Q: What does rev-vdW-DF2 give for Cu(hfac)(vtms) adsorbed on Al/Cu-terminated θ-CuAl2(101) (hfac: hexafluoroacetylacetonate, vtms: vinyltrimethylsilane, SiC5H12) (remark: this method missed its lab check; some starts fell apart, so it may be short-lived)?
A: The adsorption energy (negative if bound) is -2.15 eV and the formation energy (against Cu(s), CH4(g), SiH4(g), H2O(g), HF(g) and H2(g)) is 10.77 eV.

Q: What does r²SCAN on r²SCAN+rVV10 geometries give for an O atom (in C2H7O3Si; bonded to C and Si; accepting an H bond from O) of the adsorbed product of the step O-Si(OMe)3* + H2O → O-Si(OH)(OMe)2* + MeOH (earlier: Si(OMe)4 binds at O-H and loses OMe as MeOH) on amorphous SiO₂ with 4.1 OH groups/nm² (coverage 0.69 × 10¹⁴ cm⁻²) (remark: one small patch, and a learned potential made the glass; the surface is metastable, as it has a lower form; the product may have lower forms)?
A: The Bader charge of O (ground state) is -1.38 e, the Bader charge of O (with the core hole, counting its charge) is -0.78 e and the adsorbate's gain of Bader electrons with the core hole (which overstates the charge transfer) is 0.11.

Q: What does PBEsol + transition-state theory with r²SCAN vibrations give for a surface Si vacancy on Si-terminated WSi₂(112) (C11b phase) (surface atoms displaced to the lowest-energy structure found in the as-cut cell) (remark: the same calculation in r2SCAN missed its lab check on pure metals' adatoms; may depend on the cell's size; this form of the face wouldn't be stable in equilibrium; may not be converged with the cell's size)?
A: The log10 of the surface mass-transport diffusivity δD in cm³/s at 100 °C (across [11-1], stoichiometric crystal) is -25.5, the log10 of the surface mass-transport diffusivity δD in cm³/s at 300 °C (across [11-1], stoichiometric crystal) is -20.1 and the log10 of the surface mass-transport diffusivity δD in cm³/s at 400 °C (across [11-1], stoichiometric crystal) is -18.6.

Task: estimate the LAK + Boltzmann transport with a constant mean free path result for CaCu₉Cd₂ (P4/mbm, No. 127) (r2SCAN lattice parameters and atomic positions) (remark: the same calculation in r2SCAN missed its lab check).
Answer: apparent carrier density from the size of the mean Hall coefficient at 295 K 4.23 ×10²² cm⁻³ and Hall mobility at 295 K per nm of mean free path 1.31 cm²/(V s)

Task: estimate the DFT (PBEsol) result for O diffusion along the coincidence interface of Ir(111) with O-terminated α-quartz SiO2(0001) (13:4 coincidence cell, rotation angle 13.9°, SiO₂ strained by -0.4% and -0.4%) (remark: the same calculation in r2SCAN missed its lab check; an idealized interface; metastable, as the host can rebuild around the defect).
Answer: segregation energy from its most stable site in bulk Ir (negative if bound) -3.05 eV

Task: estimate the B2GP-PLYP-D3(BJ)//ωB97X-D3(BJ) result for the gas-phase dissociation Fe(CO)4(PMe3) → Fe(CO)4 + PMe3 (remark: not checked against measurements; the double hybrid and the other functionals disagree; a ground state's spin is unsure; spin-contaminated).
Answer: bond dissociation energy at 0 K 4.15 eV

Q: What does HSE06 on r²SCAN+rVV10 geometries give for wurtzite AlN with 4.17% Ga and 4.17% La on the cation sublattice (stress-free, one Al₄₄Ga₂La₂N₄₈ SQS, most favourable unconstrained ferroelectric reversal path identified in a cell of 48 f.u.)?
A: The computed band gap (at the transition state) is 4.26 eV.

Task: estimate the hybrid DFT (HSE06) result for F on O's site next to F on O's site in α-quartz GeO2 (P3121) (in its lowest form at each charge) (remark: the pair may not be bound; energies and stresses disagree on it; its two charges lie on unlike sites or axes; not checked against measurements).
Answer: pressure coefficient of the transition level's height above the valence band (+2/0) 29 meV/GPa and pressure coefficient of the transition level's depth below the conduction band (+2/0) 27 meV/GPa